DFT results

According to r²SCAN + T-matrix and Boltzmann transport, Ga_Si in diamond cubic silicon [No. 227] (defect charge -1, concentration 1e20 cm⁻³, carrier-phonon scattering not included) (remark: this method missed its lab check on dopants that give free carriers) has a mean phonon-defect scattering rate from the mass change alone (1 THz) of 0.063 ns⁻¹, a mean phonon-defect scattering rate from the mass change alone (1.5 THz) of 0.37 ns⁻¹, a mean phonon-defect scattering rate from the mass change alone (2 THz) of 1.6 ns⁻¹, a mean phonon-defect scattering rate from the mass change alone (3 THz) of 28 ns⁻¹, a mean phonon-defect scattering rate from the mass change alone (4 THz) of 76 ns⁻¹ and a mean phonon-defect scattering rate from the mass change alone (6 THz) of 37 ns⁻¹.
According to PBEsol (partly with r²SCAN force constants) + T-matrix and Boltzmann transport, P_Al in wurtzite aluminum nitride [No. 186] (1E20 defects/cm3 of charge -2, P relaxes away from the ideal site, phonon scattering by carriers not included) (remark: the same calculation in r2SCAN missed its lab check on dopants that give free carriers) has a mean phonon-defect scattering rate from the mass change alone (2 THz) of 0.0030 ns⁻¹, a mean phonon-defect scattering rate from the mass change alone (3 THz) of 0.016 ns⁻¹, a mean phonon-defect scattering rate from the mass change alone (4 THz) of 0.057 ns⁻¹, a mean phonon-defect scattering rate from the mass change alone (6 THz) of 0.50 ns⁻¹, a mean phonon-defect scattering rate from the mass change alone (8 THz) of 2.2 ns⁻¹ and a mean phonon-defect scattering rate from the mass change alone (12 THz) of 2.6 ns⁻¹.
According to r²SCAN + T-matrix and Boltzmann transport, Ti on Ga's site in ZnInGaO4 [R3m] (ordered model, charge +1, no free-carrier scattering, 1e20 defects/cm³) (remark: this method missed its lab check on dopants that give free carriers; the real, disordered material conducts heat much less well) has a mean phonon-defect scattering rate from the mass change alone (0.5 THz) of 0.00056 ns⁻¹, a mean phonon-defect scattering rate from the mass change alone (1 THz) of 0.0085 ns⁻¹, a mean phonon-defect scattering rate from the mass change alone (1.5 THz) of 0.044 ns⁻¹, a mean phonon-defect scattering rate from the mass change alone (2 THz) of 0.13 ns⁻¹, a mean phonon-defect scattering rate from the mass change alone (3 THz) of 0.25 ns⁻¹ and a mean phonon-defect scattering rate from the mass change alone (4 THz) of 1.1 ns⁻¹.
According to r²SCAN + T-matrix and Boltzmann transport, Pd on C's site in C [Fd-3m] (charge -1, 3 unpaired electrons, no free-carrier scattering, 1e20 defects/cm³) (remark: this method missed its lab check on dopants that give free carriers; leaves out scattering by the defect's spin or reorientation) has a mean phonon-defect scattering rate from the mass change alone (4 THz) of 4.5 ns⁻¹, a mean phonon-defect scattering rate from the mass change alone (6 THz) of 64 ns⁻¹, a mean phonon-defect scattering rate from the mass change alone (8 THz) of 860 ns⁻¹, a mean phonon-defect scattering rate from the mass change alone (12 THz) of 120 ns⁻¹, a mean phonon-defect scattering rate from the mass change alone (16 THz) of 62 ns⁻¹ and a mean phonon-defect scattering rate from the mass change alone (24 THz) of 76 ns⁻¹.
At the HSE06 (partly with r²SCAN force constants) + T-matrix and Boltzmann transport level, Pd on C's site in 3C-SiC [F-43m] (charge +2, no free-carrier scattering, 1e20 defects/cm³) (remark: the same calculation in r2SCAN missed its lab check on dopants that give free carriers; from a small supercell, whose images affect the defect strongly) shows a mean phonon-defect scattering rate from the mass change alone (2 THz) of 0.94 ns⁻¹, a mean phonon-defect scattering rate from the mass change alone (3 THz) of 7.3 ns⁻¹, a mean phonon-defect scattering rate from the mass change alone (4 THz) of 48 ns⁻¹, a mean phonon-defect scattering rate from the mass change alone (6 THz) of 340 ns⁻¹, a mean phonon-defect scattering rate from the mass change alone (8 THz) of 89 ns⁻¹ and a mean phonon-defect scattering rate from the mass change alone (12 THz) of 70 ns⁻¹.
At the HSE06 (partly with r²SCAN force constants) + T-matrix and Boltzmann transport level, Fe_Ga in β-gallium oxide [No. 12] (octahedral Ga site, neutral charge state with 5 unpaired electrons, defect concentration 1×10²⁰ cm⁻³) (remark: the same calculation in r2SCAN missed its lab check; leaves out scattering by the defect's spin or reorientation; the change in the bonds probably reaches beyond the atoms calculated) shows a mean phonon-defect scattering rate from the mass change alone (1.5 THz) of 0.016 ns⁻¹, a mean phonon-defect scattering rate from the mass change alone (2 THz) of 0.062 ns⁻¹, a mean phonon-defect scattering rate from the mass change alone (3 THz) of 0.32 ns⁻¹, a mean phonon-defect scattering rate from the mass change alone (4 THz) of 2.8 ns⁻¹ and a mean phonon-defect scattering rate from the mass change alone (6 THz) of 5.0 ns⁻¹.
At the r²SCAN + T-matrix and Boltzmann transport level, I_P in ZB indium phosphide (defect charge +2, concentration 1e20 cm⁻³, carrier-phonon scattering not included) (remark: this method missed its lab check on dopants that give free carriers) shows a mean phonon-defect scattering rate from the mass change alone (0.5 THz) of 0.038 ns⁻¹, a mean phonon-defect scattering rate from the mass change alone (1 THz) of 1.0 ns⁻¹, a mean phonon-defect scattering rate from the mass change alone (1.5 THz) of 17 ns⁻¹, a mean phonon-defect scattering rate from the mass change alone (2 THz) of 18 ns⁻¹ and a mean phonon-defect scattering rate from the mass change alone (3 THz) of 8.0 ns⁻¹.
At the r²SCAN + T-matrix and Boltzmann transport level, Cr_Ge in zinc-blende GeSi (ordered configuration, charge state 0, spin S = 2/2, n_def = 1 × 10²⁰ cm⁻³) (remark: this method missed its lab check; leaves out scattering by the defect's spin or reorientation; the real, disordered material conducts heat much less well) shows a mean phonon-defect scattering rate from the mass change alone (0.5 THz) of 0.00078 ns⁻¹, a mean phonon-defect scattering rate from the mass change alone (1 THz) of 0.013 ns⁻¹, a mean phonon-defect scattering rate from the mass change alone (1.5 THz) of 0.073 ns⁻¹, a mean phonon-defect scattering rate from the mass change alone (2 THz) of 0.29 ns⁻¹, a mean phonon-defect scattering rate from the mass change alone (3 THz) of 3.7 ns⁻¹ and a mean phonon-defect scattering rate from the mass change alone (4 THz) of 10 ns⁻¹.
According to r²SCAN + T-matrix and Boltzmann transport, Mg on B's site in BN [F-43m] (charge -1, no free-carrier scattering, 1e20 defects/cm³) (remark: this method missed its lab check on dopants that give free carriers) has a mean phonon-defect scattering rate from the mass change alone (3 THz) of 0.027 ns⁻¹, a mean phonon-defect scattering rate from the mass change alone (4 THz) of 0.092 ns⁻¹, a mean phonon-defect scattering rate from the mass change alone (6 THz) of 0.56 ns⁻¹, a mean phonon-defect scattering rate from the mass change alone (8 THz) of 2.4 ns⁻¹, a mean phonon-defect scattering rate from the mass change alone (12 THz) of 32 ns⁻¹ and a mean phonon-defect scattering rate from the mass change alone (16 THz) of 71 ns⁻¹.
According to PBEsol (partly with r²SCAN force constants) + T-matrix and Boltzmann transport, Ca_Ge in diamond-cubic germanium [No. 227] (charge state -2, off-site Ca (interstitial–vacancy-like), free-carrier scattering neglected, defect concentration 1×10²⁰ cm⁻³) (remark: the same calculation in r2SCAN missed its lab check on dopants that give free carriers; from a small supercell, whose images affect the defect strongly; the host's gap nearly or wholly closes in this functional; rough, as an atom is too loosely held to be harmonic; sensitive to a small gap between the defect's levels) has a mean phonon-defect scattering rate from the mass change alone (0.5 THz) of 0.0028 ns⁻¹, a mean phonon-defect scattering rate from the mass change alone (1 THz) of 0.049 ns⁻¹, a mean phonon-defect scattering rate from the mass change alone (1.5 THz) of 0.37 ns⁻¹, a mean phonon-defect scattering rate from the mass change alone (2 THz) of 2.6 ns⁻¹, a mean phonon-defect scattering rate from the mass change alone (3 THz) of 9.8 ns⁻¹ and a mean phonon-defect scattering rate from the mass change alone (4 THz) of 2.0 ns⁻¹.
At the HSE06 (partly with r²SCAN force constants) + T-matrix and Boltzmann transport level, Sc on Al's site in α-Al2O3 [R-3c] (neutral, 1e20 defects/cm³) (remark: the same calculation in r2SCAN missed its lab check) shows a mean phonon-defect scattering rate from the mass change alone (2 THz) of 0.035 ns⁻¹, a mean phonon-defect scattering rate from the mass change alone (3 THz) of 0.21 ns⁻¹, a mean phonon-defect scattering rate from the mass change alone (4 THz) of 0.83 ns⁻¹, a mean phonon-defect scattering rate from the mass change alone (6 THz) of 11 ns⁻¹, a mean phonon-defect scattering rate from the mass change alone (8 THz) of 40 ns⁻¹ and a mean phonon-defect scattering rate from the mass change alone (12 THz) of 23 ns⁻¹.
At the HSE06 (partly with r²SCAN force constants) + T-matrix and Boltzmann transport level, Y_B in c-boron arsenide (neutral, off-site Y, vacancy–interstitial-like, defect concentration 1×10²⁰ cm⁻³) (remark: the same calculation in r2SCAN missed its lab check; from a small supercell, whose images affect the defect strongly) shows a mean phonon-defect scattering rate from the mass change alone (1.5 THz) of 0.28 ns⁻¹, a mean phonon-defect scattering rate from the mass change alone (2 THz) of 1.0 ns⁻¹, a mean phonon-defect scattering rate from the mass change alone (3 THz) of 11 ns⁻¹, a mean phonon-defect scattering rate from the mass change alone (4 THz) of 76 ns⁻¹, a mean phonon-defect scattering rate from the mass change alone (6 THz) of 30 ns⁻¹ and a mean phonon-defect scattering rate from the mass change alone (8 THz) of 25 ns⁻¹.
According to HSE06 (partly with r²SCAN force constants) + T-matrix and Boltzmann transport, P on As's site in zinc-blende AlAs [F-43m] (neutral, 1e20 defects/cm³) (remark: the same calculation in r2SCAN missed its lab check) has a mean phonon-defect scattering rate from the mass change alone (0.5 THz) of 0.0053 ns⁻¹, a mean phonon-defect scattering rate from the mass change alone (1 THz) of 0.089 ns⁻¹, a mean phonon-defect scattering rate from the mass change alone (1.5 THz) of 0.48 ns⁻¹, a mean phonon-defect scattering rate from the mass change alone (2 THz) of 1.8 ns⁻¹, a mean phonon-defect scattering rate from the mass change alone (3 THz) of 15 ns⁻¹ and a mean phonon-defect scattering rate from the mass change alone (4 THz) of 41 ns⁻¹.
At the PBEsol (partly with r²SCAN force constants) + T-matrix and Boltzmann transport level, As_O in wurtzite zinc oxide (1 × 10²⁰ cm⁻³ neutral defects, each with 1 unpaired spin) (remark: the same calculation in r2SCAN missed its lab check; leaves out scattering by the defect's spin or reorientation; the longest shear waves are probably too slow; sensitive to a small gap between the defect's levels) shows a mean phonon-defect scattering rate from the mass change alone (0.5 THz) of 0.010 ns⁻¹ and a mean phonon-defect scattering rate from the mass change alone (1 THz) of 0.16 ns⁻¹.
According to r²SCAN + T-matrix and Boltzmann transport, P on Ga's site in zinc-blende GaAs [F-43m] (neutral, 1e20 defects/cm³) (remark: this method missed its lab check) has a mean phonon-defect scattering rate from the mass change alone (0.5 THz) of 0.0033 ns⁻¹, a mean phonon-defect scattering rate from the mass change alone (1 THz) of 0.061 ns⁻¹, a mean phonon-defect scattering rate from the mass change alone (1.5 THz) of 0.41 ns⁻¹, a mean phonon-defect scattering rate from the mass change alone (2 THz) of 2.6 ns⁻¹, a mean phonon-defect scattering rate from the mass change alone (3 THz) of 18 ns⁻¹ and a mean phonon-defect scattering rate from the mass change alone (4 THz) of 3.4 ns⁻¹.